{"compound": "RhAl3", "space_group": "Cmcm", "method": "DFT-LDA", "density of states within about 0.4 eV of the Fermi energy [states/eV per atom]": 0.216}
{"compound": "MgGa2", "space_group": "I4/mmm", "system": "In_Mg, 1 in 9", "method": "r2SCAN meta-GGA", "density of states within about 0.4 eV of the Fermi energy [states/eV per atom]": 0.373}
{"compound": "La2Pt2Mg", "space_group": "P4/mbm", "method": "HSE03", "density of states within about 0.4 eV of the Fermi energy [states/eV per atom]": 0.641}
{"compound": "Hf3Rh3Ni2B", "space_group": "P-62m", "system": "Rh_Hf⁰, 27-atom cell", "method": "r²SCAN+rVV10", "density of states within about 0.4 eV of the Fermi energy [states/eV per atom]": 0.422}
{"compound": "CeCr2CSi2", "space_group": "P4/mmm", "system": "Si_C⁰, 24-atom cell", "method": "rMS-RPBEl", "density of states within about 0.4 eV of the Fermi energy [states/eV per atom]": 0.976}
{"compound": "B1 scandium monoselenide", "system": "Cl_Se, 1 in 16", "method": "DFT (PBEsol)", "density of states within about 0.4 eV of the Fermi energy [states/eV per atom]": 0.631}
{"compound": "Ge4Sn", "space_group": "C2/m", "method": "DFT-LDA", "density of states within about 0.4 eV of the Fermi energy [states/eV per atom]": 0.066}
{"compound": "AlB6P5As2", "space_group": "Cm", "system": "neutral As vacancy (next to 1 B), 42-atom cell", "method": "GFN1-xTB (tight binding)", "remark": "doubtful: the average over energy may be far from the value at the Fermi level itself, and can even change the other way", "density of states within about 0.4 eV of the Fermi energy [states/eV per atom]": 0.073}
{"compound": "SrCoRuGe2", "space_group": "I-4m2", "system": "neutral Ru interstitial, 25-atom cell", "method": "r²SCAN+rVV10", "density of states within about 0.4 eV of the Fermi energy [states/eV per atom]": 0.565}
{"compound": "Ti5O", "space_group": "C2/c", "system": "V_Ti⁰ (site 2 of 3), 36-atom cell", "method": "HSE06 hybrid DFT", "density of states within about 0.4 eV of the Fermi energy [states/eV per atom]": 0.499}
{"compound": "Mn2Fe4MgZnN2", "space_group": "I4/mmm", "method": "optB86b-vdW+SOC", "density of states within about 0.4 eV of the Fermi energy [states/eV per atom]": 1.033, "highest spin moment of any atom [μB]": 2.813, "maximum absolute site-resolved orbital moment m_orb [μB]": 0.038}
{"compound": "ScRhIn5", "space_group": "P4/mmm", "system": "Nb_Sc, 1 in 4", "method": "GAM", "density of states within about 0.4 eV of the Fermi energy [states/eV per atom]": 0.404}